Computed values

With r²SCAN, we obtain for a Zn atom (bonded to 4 O; 3.45 Å from the defect) at an O vacancy holding one H (charge +1; as H on metal; the missing O was bonded to 2 In, 1 Ga and 1 Zn; nearest metals Ga at 1.9 Å, Zn at 2.5 Å, In at 2.7 Å, In at 3.1 Å and In at 3.6 Å) in amorphous phase of In-Ga-Zn-O with 3:2:1 cation stoichiometry (remark: such values missed their lab check; a learned potential made the glass) a ⁶⁷Zn C_Q of 33.7 MHz and an EFG tensor asymmetry of 0.36.
With r2SCAN-D4/SMD//B3LYP-D4, we obtain for the aqueous cleavage of the Si-Si bond of SiF-Si at a corner of a ten-atom cage cut from silicon and capped with H, as on a (111) face (a cluster model of silicon) by F⁻ (3 further explicit waters, etchant at 1 mol/L, associative path) (remark: this method missed its lab check) a reactant-complex free energy at 25 °C, referenced to the free reactants of 32.8 kJ/mol, a relative Gibbs energy of intermediate 1 (adduct, 25 °C, separated reactants = 0) of 23.1 kJ/mol, a free energy of intermediate 2, with the bond cleaved and a new group on the centre, relative to the isolated reactants at 25 °C of 62.5 kJ/mol, a free-energy change for forming the third intermediate (cleaved bond, new group at the reaction centre) from the separated reactants at 25 °C of 64.2 kJ/mol, a G(TS4) − G(separated reactants) for H transfer at 25 °C of 57.0 kJ/mol and a relative free energy of the product complex (PC) at 25 °C, with the sum of the isolated reactants set to zero of -60.5 kJ/mol.
With r2SCAN+rVV10, we obtain for a gain peak (mostly the antisymmetric C-H stretch of CH3 bonded to Si) in the infrared difference spectrum (after less before, reacting groups only, field normal to the surface, 20 cm-1 line width) of the step O-H* + SiMe3(NMe2) → O-SiMe3* + HNMe2 on hydroxylated wurtzite ZnO(0001) (5.6 bridging OH/nm²) (1.1 nm² cell) (remark: such values missed their lab check in r2SCAN+rVV10; the slab has an unscreened polarization field; the product may have lower forms) a harmonic vibrational wavenumber ν̃ of 3083 cm^-1.
Calculations on Cu incorporated on the Ti sublattice (Cu_{Ti}) in rutile titanium(IV) oxide (charge 0, spin 3/2, about C1 symmetry, nucleus: Ti with 6 O at 1.81 to 2.14 Å, 3.06 Å from the atom with the most spin) with DD-PBE0 on HSE06 geometries (remark: a lower, rearranged state exists) yield a spin density integrated over the atom's Voronoi cell of -0.018 electrons.
Calculations on the neutral hydrolysis of the Ge–H bond of SiGe in aqueous media (cluster model: Ge(SiH₃)(OH)₂–H) (3 further explicit waters, in pure water, associative path) with ωB97M-V/C-PCM//B3LYP-D4 (remark: this method missed its lab check; the change with temperature is unreliable; ωB97M-V's barriers for Ge and SiGe are far above those from measured etch rates) yield a log10 of the per-bond transition state theory rate in s⁻¹ at 80 °C in pure H2O of -9.4 and a log10 of the per-bond transition state theory rate in s⁻¹ at 160 °C in pure H2O of -6.8.
Calculations on a C atom (bonded to 2 H, C and Ga; one of 2 alike) of intact adsorbed GaEt3 on monoclinic HfO₂(-111) hydroxylated to 2.3 bridged and 2.3 terminal OH groups/nm² (coverage 0.76 per nm²) with r2SCAN+rVV10 yield an interatomic distance between bonded C and H atoms of 1.10 Å, a r(C-C) of 1.53 Å, an interatomic distance between bonded C and Ga atoms of 1.99 Å and a height along the surface normal, measured from the adsorbate-free slab's topmost heavy atom of 2.7 Å.
Calculations on a pair of neutral Cd and Ir atoms in vacuum (lowest electronic state found, spin-unrestricted) with scalar-relativistic r2SCAN yield a difference between the numbers of majority- and minority-spin electrons at 0.4 Å of 3, a difference between the numbers of majority- and minority-spin electrons at 0.5 Å of 3, a difference between the numbers of majority- and minority-spin electrons at 0.6 Å of 1, a difference between the numbers of majority- and minority-spin electrons at 0.7 Å of 1, a difference between the numbers of majority- and minority-spin electrons at 0.8 Å of 1 and a difference between the numbers of majority- and minority-spin electrons at 0.9 Å of 1.
With HSE06, we obtain for an O vacancy with added N near the interface of amorphous Al2O3 on amorphous InGa3Zn2O8 (0.7 Å into the amorphous Al2O3 from interface 1) (remark: one site in one model) a M_tot (spin) for charge state -1 of 0.00 Bohr magnetons, a nearest-neighbor distance of the N atom, to Al, charge state -1 of 1.81 Å and a Q(N) from IAO analysis, charge state -1 of -1.13 e.
Calculations on BaRh₂Ge₂ in #139 (r2SCAN structure) with PBEsol yield a (ρ₀λ)_a, constant mean free path of 35.6 ×10⁻¹⁶ Ω m², a product of bulk resistivity and electron mean free path for current along c, with constant mean free path of 23.5 ×10⁻¹⁶ Ω m² and a ρ·λ (constant-MFP model, with ρ taken as 3/Tr σ) of 30.4 ×10⁻¹⁶ Ω m².
With ωB97M-V//ωB97X-D3(BJ), we obtain for the gas-phase dissociation Ta(NtBu)Br2⁻ → Ta(NtBu)Br + Br⁻ (remark: not checked against measurements; a ground state's spin is unsure; spin-contaminated) a 0 K dissociation energy of 2.87 eV.
With r²SCAN, we obtain for an In atom (neighbours O at 2.10, 2.13, 2.13, 2.20, 2.26 and 2.34 Å; nearest metal Zn at 3.07 Å; 4.94 Å from the defect) at an O vacancy (charge +1; the missing O was bonded to 1 In and 2 Zn; nearest metals Zn at 1.8 Å, In at 1.8 Å, Zn at 1.9 Å, Ga at 3.5 Å and Ga at 3.7 Å) in amorphous phase of In-Ga-Zn-O with 1:2:1 cation stoichiometry (remark: not checked against measurements; a learned potential made the glass; this method's Ga and In couplings were 30 to 70% too small in two measured radicals; the isotropic part lacks core polarization; this form is never the stable one in HSE06) an a_iso(¹¹⁵In) of 59.7 MHz, a smallest-magnitude eigenvalue of the In-115 hyperfine matrix of 58.5 MHz, a ¹¹⁵In hyperfine coupling tensor principal component (intermediate in magnitude) of 58.6 MHz and a ¹¹⁵In hyperfine coupling tensor principal component (largest in magnitude) of 62.0 MHz.
Calculations on the gas-phase reaction Si(NMe2)3(NiPr2) → SiH(NMe2)3 + iPrN=CMe2 with r2SCAN-D4//PBE0-D3(BJ) (remark: not checked against measurements) yield a ΔH_298K for the reaction of 114.2 kJ/mol.
With HSE06, we obtain for a N vacancy (V_{N}) in β-trisilicon tetranitride (in its lowest form at each charge) (remark: the supercell may bias an open shell's anisotropy; a charge isn't stable at this strain; not checked against measurements) a ΔE_form (-2% biaxial strain, (001) plane, q = 0) of -210 meV.
Calculations on the reaction Ta(HN(CH3)2)(N(CH3)2)3(NH)* → Ta(N(CH3)2)3(NH)* + HN(CH3)2* on N-terminated ε-TaN(10-11) with harmonic transition-state theory on optB88-vdW//rev-vdW-DF2 (remark: the same calculation in rev-vdW-DF2 missed its lab check on barriers) yield a log10(kf/s⁻¹) at 200 °C of 9.5, a log10(kf/s⁻¹) at 300 °C of 10.1, a log10(kf/s⁻¹) at 400 °C of 10.5 and a log10 of the reverse reaction rate per site in s⁻¹ at unit coverages and 300 °C of -11.0.
Calculations on HCHO adsorbed on Si-terminated C49-TiSi2(021) (axes a < c < b) with rev-vdW-DF2 (remark: this method missed its lab check; the surface itself rearranges) yield an Ead (negative = bound) of -1.91 eV and an E_f [CH₄(g)/H₂O(g)/H₂(g) reference] of 0.43 eV.
With rev-vdW-DF2, we obtain for CO* → C* + O* on CO-precovered Ru(0001) (5.9 CO/nm²) (1.02 nm² cell) (remark: this method missed its lab check on clean surfaces' barriers; any barrier to entering the layer is left out) a transition-state energy referenced to the vapour-phase reactant of 0.12 eV.